Simulation summary

DFT-LDA predicts that a slab model of the (100) surface of InGaAlAs3 (about 8 Å thick ({100} on the underlying tetragonal axes)) has an ionization potential (IP) of 5.13 eV.
r2SCAN+rVV10 gives an atomically thin sheet of brucite-type H2FeO2 (3 layers) an ionization potential (IP) of 1.24 eV.
HSE06 hybrid DFT predicts that an atomically thin sheet of Sn2Ge2SSe3 (Pm) (2 layers) (remark: doubtful: the step to a band edge, which was taken from another method's bands, may not hold here) has an ionization potential (IP) of 3.65 eV.
rev-vdW-DF2 predicts that an atomically thin sheet of WMoO6 (Pm) (2 layers) (remark: doubtful) has an ionization potential (IP) of 9.02 eV.
vdW-DF-cx gives a (010)-oriented GeSn2N4 surface (P21/m) (6.6 Å film) an ionization potential (IP) of 5.72 eV.
PBEsol+D3 predicts that a (100)-oriented CaCdF4 surface (Pmmn) (7.8 Å film) has an ionization potential (IP) of 6.88 eV.
HSE06 hybrid DFT gives a (11-20)-oriented Y2ScGaN4 surface (R3m) (4.9 Å film) an ionization potential (IP) of 3.75 eV.
HSEsol gives a (10-10)-oriented wurtzite ZnSe surface (13.8 Å film) an ionization potential (IP) of 6.33 eV. When ZnSe (F-43m) is measured, the ionisation energy is 6.76 eV.
r2SCAN meta-GGA predicts that a (11-20)-oriented In2GaPAs2 surface (P3m1) (8.4 Å film) has an ionization potential (IP) of 5.32 eV.
LAK gives a (010)-oriented surface of scotlandite (PbSO3) (8.1 Å film) an ionization potential (IP) of 6.27 eV.
RPBE+D3 gives a (110)-oriented AlSb surface (13.1 Å film) an ionization potential (IP) of 4.76 eV. Measurements on it find an ionisation energy of 5.22 eV (single crystal, (110) face, 2e+17 carriers per cm³, 300 K, p-type, photoemission threshold).
HSE06 hybrid DFT predicts that an atomically thin sheet of SnSSe (C2/m) (1 layer) has an ionization potential (IP) of 6.68 eV.